Crystal  Symmetry  Theory  D<sub>calc</sub> [g/cm³]  E<sub>compound</sub> − E<sub>competing</sub> phases [meV/atom]  Cohesion energy [eV per atom]
KTlBiF<sub>6</sub>  P2<sub>1</sub>/c  DFT (r2SCAN)  6.17  31  3.67